Computed values

HSE06 on r²SCAN+rVV10 geometries predicts that Mg-Zr co-doped wurtzite AlN with 8.33% Mg and 8.33% Zr on the cation sites ((0001) film at +1% biaxial strain, one quasi-random Al40Mg4Zr4N48 cell) (remark: this method missed its lab check) has a theoretical band gap (counting any defect levels) of 3.68 eV.

r²SCAN-D4/SMD//B3LYP-D4 with no outer waters predicts that the aqueous conversion of [Cu(NO2)(H2O)5]⁺ (octahedral, doublet, ligand bound by 1 N) to [Cu(NO2)(H2O)3]⁺ (square planar, doublet, ligand bound by 1 N) (balanced by liquid water; ligand, in any protonation state: nitrite) (remark: not checked against measurements) has a standard Gibbs energy change at 25 °C of 15.0 kJ/mol.

r²SCAN+rVV10 predicts that the band of the symmetric Ge-H stretch of GeH3 bonded to Ge (2 modes per cell) at the reacting site after the step Ge2H6(g) → GeH3* + GeH3* (at the two atoms of one dimer (bare Ge and bare Ge)) on Si(001)-(2×1):H surface (termination intact outside the sites involved) (2.4 nm² cell) (remark: the product may have lower forms) has a mean length of the stretching bonds of 1.529 Å and a Cartesian force constant between the bond's two atoms (along the bond) of 15.7 eV/Å².

B2GP-PLYP-D3(BJ)//ωB97X-D3(BJ) gives gaseous TiCl2(NEt2) (name: dichloro(diethylamido)titanium) (remark: not checked against measurements) a vertical ionization energy of 7.29 eV, an adiabatic ionization energy (the cation is rearranged) of 7.00 eV, a vertical electron affinity of 0.66 eV, an adiabatic electron affinity of 1.13 eV and an anion vertical detachment energy of 1.58 eV.

B2GP-PLYP-D3(BJ)//ωB97X-D3(BJ) gives the gas-phase dissociation Mo(CO)3(PF3) → Mo(CO)2(PF3) + CO (remark: not checked against measurements) a bond dissociation energy at 0 K of 1.64 eV.

r2SCAN meta-GGA predicts that the Cl_O defect in a-Ga-Zn-O (Ga/Zn = 1/1) (at an O site originally bonded to Ga at 1.84 Å, Ga at 1.89 Å, Zn at 1.91 Å) (remark: a learned potential made the glass; not checked against measurements; one site in one model) has a reaction energy of filling the O vacancy (negative if favourable) (from ½Cl2, charge 0 when empty and +1 when filled, Fermi level at the conduction band minimum) of -1.71 eV and a reaction energy of filling the O vacancy (negative if favourable) (from ½Cl2, charge +2 when empty and +1 when filled, Fermi level at the conduction band minimum) of -2.57 eV.

a collision-limit estimate on r²SCAN-D4//PBE0-D3(BJ) gives the gas-phase reaction SbMe2(NH2) → SbMe2 + NH2 (remark: not checked against measurements) a log10 of an upper bound on the high-pressure rate constant in s⁻¹ (200 °C) of -10.7, a log10 of an upper bound on the high-pressure rate constant in s⁻¹ (300 °C) of -5.8 and a log10 of an upper bound on the high-pressure rate constant in s⁻¹ (400 °C) of -2.4.

rev-vdW-DF2 gives loss of one Cl atom from adsorbed SiCl₃F to the surface, forming SiCl₂F* and Cl*, on Si-terminated WSi₂(112) in the tetragonal phase (remark: not checked against measurements) a reaction energy (each species adsorbed separately) of -1.40 eV.

ωB97M-V/SMD//B3LYP-D4 with no outer waters and a literature proton hydration energy predicts that the aqueous equilibrium [MoO2(C2H4NO2)(C2H5NO2)(OH)] ⇌ [MoO3(C2H4NO2)(C2H5NO2)]⁻ + H⁺ (ligand, in any protonation state: glycinate) (remark: this method missed its lab check; the method's mean absolute error on like measurements is 4.1 log units) has a pKa at 25 °C of 5.1 and a standard Gibbs energy of reaction at 25 °C of 28.8 kJ/mol.

HISS gives B on Hf's site in monoclinic HfO2 (P21/c) (net spin 1 μB at charge 0 and 0 μB at charge -1) (remark: it has rearranged away from the named sites; such values missed their lab check) a vertical emission energy if radiative (electron capture at charge 0) of 3.65 eV.

PBE0-D3(BJ)//ωB97X-D3(BJ) predicts that the gas-phase dissociative electron attachment e⁻ + SiH2(nPr) → SiH(nPr)⁻ + H (remark: not checked against measurements) has a thermochemical threshold energy at 0 K of 2.05 eV.

GGA-PBEsol predicts that the band of the N-H stretch of weakly hydrogen-bonded NH bonded to two Si (one mode per cell) at the reacting site after the step N-H* + SiH2I2 → N-SiH2I* + HI on β-Si₃N₄(0001) covered with NH₂ (6.0 nm⁻²) and NH (6.0 nm⁻²) (1.5 nm² cell) (remark: not checked against measurements; the product may have lower forms; rough, from few k-points) has an infrared intensity (per cell, summed over both in-plane directions) of 82 km/mol.

RPBE//rev-vdW-DF2 predicts that NH₂NH on F/Ir(111) at an F precoverage of 11.6 atoms/nm² (1.03 nm² cell) (remark: the same calculation in rev-vdW-DF2 missed its lab check on clean surfaces) has a formation energy (against NH3(g) and H2(g)) of 0.00 eV and a change in adsorption energy from the clean surface (positive if weaker) of -1.41 eV.

r²SCAN+rVV10 predicts that Ca-Ge co-doped wurtzite AlN with 4.17% Ca and 4.17% Ge on the cation sites (stress-free, one quasi-random Al44Ca2Ge2N48 cell) (remark: this method missed its lab check) has an electromechanical coupling kt² of 6.8 %.

scalar-relativistic r²SCAN predicts that an isolated pair of neutral Zr and Cs atoms (lowest electronic state found) has a highest occupied orbital energy (2.4 Å apart) of -2.81 eV, a highest occupied orbital energy (2.6 Å apart) of -2.21 eV, a highest occupied orbital energy (2.8 Å apart) of -2.16 eV and a highest occupied orbital energy (3 Å apart) of -2.71 eV.

GGA-PBEsol predicts that wurtzite AlN with Mg on 12.5% of the cation sites and Hf on 12.5% of the cation sites, with the dopants confined to every second basal plane (stress-free, Al36Mg6Hf6N48 cell, single domain) (remark: not checked against measurements) has an elastic constant C11 of 309 GPa, an elastic constant C12 of 131 GPa, an elastic constant C13 of 116 GPa, an elastic constant C33 of 264 GPa and an elastic constant C44 of 90 GPa.